Simulation summary

hexagonal GaLa₃ in P6₃/mmc, hexagonal by DFT-PBE -> density 6.68 g/cm³, energy above competing phases 36 meV/atom, cohesive energy 4.11 eV/atom, states at Fermi level 1.32 per eV per atom
Heusler ScPd2Al in Fm-3m by DFT-r2SCAN -> density 7.41 g/cm³, energy above competing phases -34 meV/atom, cohesive energy 4.92 eV/atom, states at Fermi level 0.46 per eV per atom